r²SCAN run on a-InGaZnO (In:Ga:Zn = 1:4:1), O atom (neighbours Ga at 1.90 Å (which has 4 O), Ga at 1.99 Å (5 O), In at 2.14 Å (6 O), In at 2.60 Å (5 O); 2.51 Å from the defect) at an O vacancy (charge 0; the missing O was bonded to 1 In and 2 Ga; nearest metals Ga at 1.3 Å, In at 1.9 Å, Ga at 2.0 Å, Zn at 3.3 Å and Ga at 3.4 Å) (remark: such values missed their lab check; a learned potential made the glass) finished: nuclear quadrupole coupling constant C_Q of ¹⁷O = 3.39 MHz, quadrupole asymmetry parameter η = 0.53
HSE06 on r²SCAN geometries run on amorphous Ga-Zn-O with Ga:Zn = 5:1, O atom (of a hydroxyl; neighbours Ga at 1.84 Å (which has 4 O), Zn at 2.08 Å (4 O); H at 0.981 Å; 0.98 Å from the defect) at interstitial H (charge +1; as a hydroxyl; nearest metals Ga at 2.4 Å, Zn at 2.5 Å, Ga at 3.0 Å, Ga at 3.1 Å and Ga at 3.2 Å) (remark: such values missed their lab check; a learned potential made the glass) finished: nuclear quadrupole coupling constant C_Q of ¹⁷O = -6.04 MHz, quadrupole asymmetry parameter η = 0.66
LAK on r²SCAN geometries run on amorphous In-Ga-O with In:Ga = 1:5, O atom (bonded to 1 In and 2 Ga; 3.32 Å from the defect) at interstitial H (charge -1; as a hydroxyl; nearest metals Ga at 2.6 Å, Ga at 2.7 Å, Ga at 2.8 Å, Ga at 2.9 Å and Ga at 3.0 Å) (remark: such values missed their lab check; a learned potential made the glass; metals trap two of the electrons, and in HSE06 such forms are almost never as stable as charge +1; includes a lasting rearrangement of the glass) finished: nuclear quadrupole coupling constant C_Q of ¹⁷O = 3.32 MHz
r²SCAN run on a-InGaZnO (In:Ga:Zn = 2:3:1), O atom (bonded to 3 In at 2.08 to 2.14 Å), melt-quench model no. 7, without defects (remark: such values missed their lab check; a learned potential made the glass) finished: nuclear quadrupole coupling constant C_Q of ¹⁷O = 4.37 MHz, quadrupole asymmetry parameter η = 0.24
LAK on r²SCAN geometries run on a-InGaZnO (In:Ga:Zn = 2:1:3), O atom (bonded to 1 In and 2 Zn; 3.71 Å from the defect) at interstitial H (charge -1; as a hydroxyl; nearest metals Zn at 2.4 Å, Ga at 2.4 Å, Zn at 2.4 Å, Zn at 2.7 Å and Ga at 3.1 Å) (remark: such values missed their lab check; a learned potential made the glass; it may ionize in a larger cell; metals trap two of the electrons, and in HSE06 such forms are almost never as stable as charge +1) finished: nuclear quadrupole coupling constant C_Q of ¹⁷O = 5.00 MHz
LAK on r²SCAN geometries run on amorphous In-Ga-O with In:Ga = 1:2, O atom (bonded to 1 In and 2 Ga; 2.91 Å from the defect) at an O vacancy (charge +2; the missing O was bonded to 3 Ga; nearest metals Ga at 1.9 Å, Ga at 2.2 Å, Ga at 2.6 Å, In at 2.8 Å and Ga at 3.1 Å) (remark: such values missed their lab check; a learned potential made the glass; includes a lasting rearrangement of the glass; the sign means little, as η is near 1) finished: nuclear quadrupole coupling constant C_Q of ¹⁷O = -3.81 MHz
HSE06 on r²SCAN geometries run on amorphous In-Zn-O with In:Zn = 5:1, O atom (bonded to 3 In and 1 Zn at 1.98 to 2.23 Å), melt-quench model no. 4, without defects (remark: such values missed their lab check; a learned potential made the glass) finished: nuclear quadrupole coupling constant C_Q of ¹⁷O = -2.31 MHz
r²SCAN run on amorphous Ga-Zn oxide (Ga:Zn = 1:5), O atom (bonded to 1 Ga and 3 Zn; to 1 Ga and 2 Zn without the defect; 3.00 Å from the defect) at an O vacancy holding one H (charge +1; as H on metal; the missing O was bonded to 4 Zn; nearest metals Zn at 1.8 Å, Zn at 1.9 Å, Zn at 2.6 Å, Zn at 2.7 Å and Zn at 3.1 Å) (remark: such values missed their lab check; a learned potential made the glass) finished: nuclear quadrupole coupling constant C_Q of ¹⁷O = 2.60 MHz, quadrupole asymmetry parameter η = 0.42
HSE06 on r²SCAN geometries run on amorphous Ga-Zn oxide (Ga:Zn = 1:1), O atom (bonded to 2 Ga and 1 Zn at 1.87 to 1.94 Å), defect-free, quenched sample 7 (remark: such values missed their lab check; a learned potential made the glass) finished: nuclear quadrupole coupling constant C_Q of ¹⁷O = -3.63 MHz
r²SCAN run on a-InGaZnO (In:Ga:Zn = 3:2:1), O atom (bonded to 1 In and 2 Ga at 1.88 to 2.21 Å), melt-quench model no. 6, without defects (remark: such values missed their lab check; a learned potential made the glass) finished: nuclear quadrupole coupling constant C_Q of ¹⁷O = 5.19 MHz, quadrupole asymmetry parameter η = 0.80
LAK on r²SCAN geometries run on a-InGaZnO (In:Ga:Zn = 2:1:1), O atom (bonded to 1 In and 3 Zn; 3.09 Å from the defect) at an O vacancy (charge +2; the missing O was bonded to 2 In, 1 Ga and 1 Zn; nearest metals In at 2.1 Å, Ga at 2.4 Å, In at 2.7 Å, Zn at 2.7 Å and In at 3.5 Å) (remark: such values missed their lab check; a learned potential made the glass; the sign means little, as η is near 1) finished: nuclear quadrupole coupling constant C_Q of ¹⁷O = 3.69 MHz
LAK on r²SCAN geometries run on amorphous In-Ga-Zn oxide (In:Ga:Zn = 3:1:1), O atom (bonded to 1 In and 2 Ga; 3.92 Å from the defect) at an O vacancy (charge +2; the missing O was bonded to 2 In and 1 Ga; nearest metals Ga at 2.1 Å, In at 2.2 Å, In at 2.3 Å, In at 3.2 Å and Zn at 3.3 Å) (remark: such values missed their lab check; a learned potential made the glass; includes a lasting rearrangement of the glass) finished: nuclear quadrupole coupling constant C_Q of ¹⁷O = 4.21 MHz
r²SCAN run on amorphous Ga-Zn-O with Ga:Zn = 2:1, O atom (bonded to 3 Ga; 3.14 Å from the defect) at interstitial H (charge +1; as a hydroxyl; nearest metals Ga at 2.3 Å, Zn at 2.4 Å, Ga at 2.5 Å, Ga at 2.5 Å and Zn at 2.6 Å) (remark: such values missed their lab check; a learned potential made the glass) finished: nuclear quadrupole coupling constant C_Q of ¹⁷O = 5.49 MHz, quadrupole asymmetry parameter η = 0.27
HSE06 on r²SCAN geometries run on amorphous In-Zn oxide (In:Zn = 2:1), O atom (bonded to 3 In at 2.02 to 2.07 Å), defect-free, quenched sample 6 (remark: such values missed their lab check; a learned potential made the glass) finished: nuclear quadrupole coupling constant C_Q of ¹⁷O = 5.41 MHz
LAK on r²SCAN geometries run on a-InGaZnO (In:Ga:Zn = 3:1:2), O atom (bonded to 3 In and 1 Zn; 3.24 Å from the defect) at interstitial H (charge +1; as a hydroxyl; nearest metals Zn at 2.4 Å, In at 2.5 Å, Zn at 2.7 Å, In at 2.8 Å and Ga at 2.8 Å) (remark: such values missed their lab check; a learned potential made the glass) finished: nuclear quadrupole coupling constant C_Q of ¹⁷O = -1.41 MHz
r²SCAN run on amorphous In-Ga-Zn oxide (In:Ga:Zn = 1:3:6), O atom (bonded to 1 In, 1 Ga and 2 Zn; 2.76 Å from the defect) at an O vacancy holding two H (charge +2; as one H on metal and a hydroxyl; the missing O was bonded to 1 Ga and 3 Zn; nearest metals Ga at 1.6 Å, Zn at 2.1 Å, Zn at 2.1 Å, Zn at 2.6 Å and In at 3.4 Å) (remark: such values missed their lab check; a learned potential made the glass) finished: nuclear quadrupole coupling constant C_Q of ¹⁷O = -3.16 MHz, quadrupole asymmetry parameter η = 0.14
r²SCAN run on a-InGaZnO (In:Ga:Zn = 10:1:1), O atom (bonded to 2 In, 1 Ga and 1 Zn; 3.37 Å from the defect) at an O vacancy (charge 0; the missing O was bonded to 3 In and 1 Ga; nearest metals Ga at 1.5 Å, In at 2.2 Å, In at 2.2 Å, In at 2.8 Å and In at 3.6 Å) (remark: such values missed their lab check; a learned potential made the glass; the structure isn't a minimum in HSE06; includes a lasting rearrangement of the glass) finished: nuclear quadrupole coupling constant C_Q of ¹⁷O = 2.03 MHz, quadrupole asymmetry parameter η = 0.39
r²SCAN run on amorphous In-Ga-Zn oxide (In:Ga:Zn = 5:1:6), O atom (bonded to 1 In and 3 Zn; 2.74 Å from the defect) at an O vacancy with one H 3.3 Å away (charge -1; as H on metal; the missing O was bonded to 2 In and 2 Zn; the metals nearest to the vacant site are In at 1.6 Å, Zn at 1.8 Å, Zn at 2.0 Å, Zn at 2.3 Å and Zn at 3.6 Å) (remark: such values missed their lab check; a learned potential made the glass; it may ionize in a larger cell; metals trap two of the electrons, and in HSE06 such forms are almost never as stable as charge +1) finished: nuclear quadrupole coupling constant C_Q of ¹⁷O = -4.72 MHz, quadrupole asymmetry parameter η = 0.59
LAK on r²SCAN geometries run on amorphous InGaZnO4 quenched at 270 K/ps, O atom (bonded to 3 Ga; 3.56 Å from the defect) at an O vacancy with one H 2.7 Å away (charge -1; as H on metal; the missing O was bonded to 1 In, 1 Ga and 1 Zn; the metals nearest to the vacant site are In at 1.3 Å, Ga at 1.6 Å, Zn at 2.7 Å, In at 3.1 Å and Ga at 3.4 Å) (remark: such values missed their lab check; a learned potential made the glass; metals trap two of the electrons, and in HSE06 such forms are almost never as stable as charge +1) finished: nuclear quadrupole coupling constant C_Q of ¹⁷O = 5.87 MHz
LAK on r²SCAN geometries run on amorphous In-Ga-O with In:Ga = 2:1, O atom (bonded to 1 In and 2 Ga; 2.39 Å from the defect) at an O vacancy holding one H (charge -1; as H on metal; the missing O was bonded to 2 In and 2 Ga; nearest metals In at 1.6 Å, In at 2.0 Å, Ga at 2.2 Å, Ga at 3.0 Å and Ga at 3.3 Å) (remark: such values missed their lab check; a learned potential made the glass; it may ionize in a larger cell; metals trap two of the electrons, and in HSE06 such forms are almost never as stable as charge +1; includes a lasting rearrangement of the glass) finished: nuclear quadrupole coupling constant C_Q of ¹⁷O = 5.34 MHz
HSE06 on r²SCAN geometries run on amorphous In-Zn-O with In:Zn = 1:1, O atom (bonded to 2 In and 2 Zn at 1.96 to 2.33 Å), melt-quench model no. 7, without defects (remark: such values missed their lab check; a learned potential made the glass) finished: nuclear quadrupole coupling constant C_Q of ¹⁷O = 1.07 MHz
r²SCAN run on amorphous In-Ga-O with In:Ga = 1:1, O atom (bonded to 2 In and 1 Ga at 1.89 to 2.13 Å), melt-quench model no. 8, without defects (remark: such values missed their lab check; a learned potential made the glass) finished: nuclear quadrupole coupling constant C_Q of ¹⁷O = 3.23 MHz, quadrupole asymmetry parameter η = 0.56
LAK on r²SCAN geometries run on am-Ga2O3, O atom (bonded to 3 Ga; 3.88 Å from the defect) at an O vacancy with one H 2.1 Å away (charge -1; as H on metal; the missing O was bonded to 3 Ga; the metals nearest to the vacant site are Ga at 1.4 Å, Ga at 1.6 Å, Ga at 2.2 Å, Ga at 3.2 Å and Ga at 3.6 Å) (remark: such values missed their lab check; a learned potential made the glass; metals trap two of the electrons) finished: nuclear quadrupole coupling constant C_Q of ¹⁷O = 5.96 MHz
r²SCAN run on a-InGaZnO (In:Ga:Zn = 1:2:1), O atom (bonded to 2 Ga and 1 Zn at 1.82 to 2.00 Å), melt-quench model no. 6, without defects (remark: such values missed their lab check; a learned potential made the glass) finished: nuclear quadrupole coupling constant C_Q of ¹⁷O = 4.93 MHz, quadrupole asymmetry parameter η = 0.80